DFT results

crystal  space group  case  method  remark  magnetization M [μB/atom]
FePt5  P-62m  (10-10) surface, 12.4 Å film  DFT-PBEsol  -  0.78
Fe2Ga2S5 (iron gallium sulfide)  P63/mmc  2D form, 2 layers thick  HLE17  not the ground state  0.89
uranium monosilicide  Pnma  -  DFT (r2SCAN)  -  1.01
RhPt2Zn  I4/mmm  (100) surface, 3.8 Å film  DFT (r2SCAN)  -  0.20